Formula; Space group; Functional; Mean surface energy of the equilibrium shape, from slabs that a learned potential relaxed and DFT didn't [J/m²]; Share of the equilibrium shape on its main form of face, from slabs that a learned potential relaxed and DFT didn't [%]; Flatness of the equilibrium shape, from slabs that a learned potential relaxed and DFT didn't; Elongation of the equilibrium shape, from slabs that a learned potential relaxed and DFT didn't; Sphericity of the equilibrium shape, from slabs that a learned potential relaxed and DFT didn't
Li-Zn-Ga compound LiZnGa; Pnma; a learned potential, on slabs that it relaxed and DFT didn't; 0.90; 19; 1.27; 1.06; 0.95